First-principles data

Crystal, Space group, Method, Volume [Å3/atom]
FeCo4Ga5, P4/mmm, SevenNet-l3i5 (machine-learned potential), 12.0
tetragonal Ba₅Bi₂OSe, "P4/mmm, no. 123", SCAN, 37.8